Simulation summary

Task: estimate the DFT-r2SCAN result for CaSn3F12 (P21).
Answer: theoretical energy gap 4.06 eV

Q: What does DFT-r2SCAN give for a (511) slab of La-Mg-Ni compound La₄MgNi (F-43m) (without spin polarization)?
A: The surface formation energy is 0.87 J/m^2.

Q: What does DFT-r2SCAN give for Y2NH3 (I-42d)?
A: The density ρ is 4.20 g/cm3, the signed distance to the hull of all other phases (positive above) is 59 meV/atom and the cohesive energy (E_coh) is 4.41 eV/atom.

Task: estimate the DFT-PBEsol result for Hf₂In₂BaRb₃SbO₁₂ (P3m1).
Answer: K0 137 GPa

Task: estimate the DFT-r2SCAN result for Zn₂SiO₅ (Imm2).
Answer: separation between the STH level and the top of the valence band 2.43 eV and hole self-trapping energy 1.11 eV

Q: What does DFT-r2SCAN give for Nd12ScMg45 (R3m)?
A: The K0 is 41 GPa.

Task: estimate the r2SCAN+rVV10 result for a (101) slab of thallium titanium oxide (Tl₂TiO₃) (Pnma).
Answer: surface formation energy 0.35 J/m^2

Task: estimate the r2SCAN+rVV10 result for In₄BaCs₂B₄N₄ (P-6m2).
Answer: ΔHf -0.90 eV/atom

Task: estimate the DFT-r2SCAN result for Ca₂Sr₂Ba₂KH₅S₄ (Ccce).
Answer: density ρ 3.16 g/cm3 and cohesive energy (E_coh) 3.74 eV/atom

Q: What does DD-RSH-CAM with spin-orbit coupling give for InScAgNaO₄ (P2₁/m)?
A: The theoretical energy gap is 4.13 eV.

Task: estimate the r2SCAN+rVV10 result for mercury vanadium oxide (Hg₃V₂O₆) (P-1).
Answer: ΔHf -1.74 eV/atom

Task: estimate the r2SCAN+rVV10 result for sodium chromium telluride (NaCr₂Te₄) (R-3m).
Answer: exfoliation energy normalised by in-plane area 28.2 meV/Å^2 and exfoliation energy E_exf (dispersion term omitted) 11.6 meV/Å^2

Q: What does DFT-r2SCAN give for the Pt-Ga compound Pt₂Ga₃ (P-3m1)?
A: The density ρ is 12.17 g/cm3, the signed distance to the hull of all other phases (positive above) is 20 meV/atom, the cohesive energy (E_coh) is 4.62 eV/atom and the D(EF) is 0.25 per eV per atom.

Task: estimate the DFT-r2SCAN result for interstitial H in Ti2MoB4C (R3m).
Answer: change in total magnetic moment of the cell on adding one H atom 0.00 μB

Q: What does DFT-r2SCAN give for a (10-12) slab of tantalum nitride (Ta₅N₆) (P6₃/mcm)?
A: The work function Φ is 3.36 eV.

Q: What does DFT-HSE06 give for cesium bismuth oxide (CsBiO₂) (C2/c)?
A: The theoretical minimum vertical gap between the valence and conduction bands is 3.40 eV and the theoretical fundamental gap including spin–orbit effects is 3.31 eV.

Q: What does DFT-r2SCAN give for the Co-Ru-Pt-Al compound CoRu₂Pt₂Al₄ (I4/mmm)?
A: The density ρ is 10.53 g/cm3, the signed distance to the hull of all other phases (positive above) is 168 meV/atom, the cohesive energy (E_coh) is 5.51 eV/atom and the D(EF) is 0.40 per eV per atom.

Task: estimate the DFT-r2SCAN result for the Ta-W-Sn compound TaW₂Sn (P4/nmm).
Answer: density ρ 14.61 g/cm3, signed distance to the hull of all other phases (positive above) 219 meV/atom, cohesive energy (E_coh) 6.66 eV/atom and D(EF) 0.73 per eV per atom

Q: What does r2SCAN+U give for MnHgTeO₆ (P312)?
A: The largest site-resolved magnetic moment is 2.63 μB, the saturation magnetisation μ_0M_s is 0.31 T and the energy of the lowest non-ferromagnetic order relative to the ferromagnetic state is 1 meV per magnetic atom.

Q: What does DFT-r2SCAN give for MnAs2O6 (P-31m)?
A: The OER overpotential is 0.65 V, the ΔG(OH* → O*) is 1.88 eV, the ΔG_OH* is 0.96 eV and the unsigned offset of the step free energy ΔG(OH → O) from 1.6 eV is 0.28 eV.

Q: What does DFT-r2SCAN give for a (001) slab of Mn-Os-Ir compound Mn₃Os₂Ir₄ (I4/mmm)?
A: The surface formation energy is 2.78 J/m^2.

Q: What does py-sc-fermi, on r2SCAN's energies with HSE06's band edges give for kyawthuite (BiSbO₄) (C2/c) (put: donor, on: anion, density: saturated, kelvin: 300, level: hse06-edges)?
A: The log10 of the electron carrier density n (cm⁻³) at room temperature is 9.0, the log10 of the dissolved donor concentration in cm⁻³ is 16.8 and the Fermi level position below the conduction band minimum at room temperature is 0.63 eV.

Q: What does DFT-r2SCAN give for vanadium oxide (V₂O₅) (P4/n)?
A: The shear modulus G is 30 GPa and the modulus of elasticity in tension is 69 GPa.

Q: What does r2SCAN+rVV10 give for Mg₇TeI₁₂(3-1-21) (R-3)?
A: The surface formation energy is 0.25 J/m^2.

Task: estimate the DFT-r2SCAN result for a (001) slab of sodium titanium oxide (Na₂Ti₃O₇) (P2₁/m) (remark: may be polar).
Answer: surface formation energy 1.46 J/m^2

Q: What does DFT-r2SCAN give for bismuth oxide (Bi₈O₁₃) (P1)?
A: The ΔHf is -1.21 eV/atom.

Q: What does DFT-HSE06 give for rhombohedral GeSe?
A: The theoretical energy gap is 0.52 eV.
In the lab, GeSe (orthorhombic, Pnma) shows a band gap of 1.16 eV.

Task: estimate the DFT-r2SCAN result for Ag₂CaGeS₄ (I-42m).
Answer: K0 52 GPa

Task: estimate the DFT-r2SCAN result for cobalt nickel aluminum silicide (CoNiAlSi₂) (P3m1).
Answer: ΔHf -0.47 eV/atom

Task: estimate the DFT-r2SCAN result for Ba₃SiTeSe₄ (I4/mcm).
Answer: ΔHf -1.75 eV/atom

Task: estimate the DFT-r2SCAN result for Si₁₅C₁₇ (Pm).
Answer: K0 233 GPa

Task: estimate the DFT-r2SCAN result for Gd2S3-type Y₂O₃.
Answer: ΔHf -3.77 eV/atom
Measurements on Y2O3 (Ia-3) find a formation enthalpy of -3.9523 eV/atom.